Computed values

Crystal, Symmetry, Case, Method, Remark, Result
cadmium tin diarsenide (11-20), "R-3m, No. 166", 7.9 Å thick film, RPBE, doubtful: it includes the strain energy of another functional's geometry, E_surf 0.25 J m-2
Hg3Cd3STe5, "Cm, No. 8", "Bi-on-Hg substitution (BiHg) (site 1 of 3), site fraction 1/9", DFT-PBEsol, -, a-axis lattice constant 16.95 Å; lattice parameter b 4.549 Å; lattice constant c 10.72 Å; mean dopant–neighbour distance over the 4 closest atoms 2.964 Å; relative change in volume per atom 1.613 %
ordered Ge0.5Sn0.5O2, "Cmmm, No. 65", -, DFT-r2SCAN, -, formation energy per atom -1.83 eV per atom
orthorhombic germanium(II) sulfide, "Pnma, No. 62", "ultrathin sheet, 3L", rev-vdW-DF2, -, average nearest-neighbor distance ⟨dNN⟩ 2.443 Å; thickness between the outermost atoms 13.19 Å; average interlayer spacing 5.282 Å